Calculated properties

[GLLB-SC] BaH2Te2Ti (Pmm2), ε_biaxial = +0.75%, strain plane (100) in the ordered-cell basis: calculated widest gap in the density of states around EF = 0.509 eV, calculated energy gap between occupied and unoccupied states = 0.509 eV
[HSE06] Al8SSe7 (Cm): calculated widest gap in the density of states around EF = 1.888 eV, calculated energy gap between occupied and unoccupied states = 1.888 eV
[r²SCAN] Cd2HgS3 (Imm2), under -0.75% of biaxial strain in the (001) plane: calculated widest gap in the density of states around EF = 0.947 eV, calculated energy gap between occupied and unoccupied states = 0.947 eV
[PBEsol] cubic BN, Zn substituting for B, 1 in 27: calculated widest gap in the density of states around EF = 3.784 eV, calculated energy gap between occupied and unoccupied states = 0.000 eV; vs measured: undoped BN (zincblende, F-43m): band gap = 6.4 eV (300 K, indirect)
[LDA] MgO2Zn (R-3m), point defect Ni_Zn, sublattice concentration 1/7: calculated widest gap in the density of states around EF = 1.331 eV, calculated energy gap between occupied and unoccupied states = 1.331 eV; vs measured: Mg0.5Zn0.5O (alloy): band gap = 4.5 eV (film, metastable solid solution)
[PBE0@PBE] Al4AsP3 (R3m), point defect In_Al (site 3 of 4), sublattice concentration 1/16: calculated widest gap in the density of states around EF = 2.726 eV, calculated energy gap between occupied and unoccupied states = 2.726 eV
[HSE06@PBE] Se2W (P63/mmc), neutral point defect V_Se, 24-atom simulation cell, -3% equibiaxial strain parallel to (0001): calculated widest gap in the density of states around EF = 1.239 eV, calculated energy gap between occupied and unoccupied states = 1.239 eV; vs measured: Se2W (P63/mmc): band gap = 1.2 eV (n-type)
[r²SCAN+rVV10] Zn4S3Se (P3m1), neutral S vacancy (site 1 of 3), 32-atom cell: calculated widest gap in the density of states around EF = 1.597 eV, calculated energy gap between occupied and unoccupied states = 1.597 eV
[B3LYP] Cd2Mn3O8 (P63mc): calculated widest gap in the density of states around EF = 2.608 eV, calculated energy gap between occupied and unoccupied states = 2.608 eV, maximum atom-resolved spin moment = 2.935 μ_B
[r²SCAN] Al2Ga2O8Sn (C2/m): calculated widest gap in the density of states around EF = 3.726 eV, calculated energy gap between occupied and unoccupied states = 3.726 eV
[PBEsol] ORbSY (Pmm2), point defect P_S, sublattice concentration 1/8: calculated widest gap in the density of states around EF = 0.552 eV, calculated energy gap between occupied and unoccupied states = 0.552 eV
[HSE06@PBE] S3SeSnZr (P3m1), neutral point defect V_Se, 24 atoms/cell: calculated widest gap in the density of states around EF = 1.067 eV, calculated energy gap between occupied and unoccupied states = 1.067 eV